gaseous SnH3(vinyl)⁻, doublet, anion of: trihydrido(vinyl)tin by ωB97X-D3(BJ) (remark: the ion is at best metastable) → maximum integrated Hirshfeld spin density on one terminal H atom directly bound to the central Sn 0.21, Hirshfeld spin on the vinyl (C2H3) fragment 0.26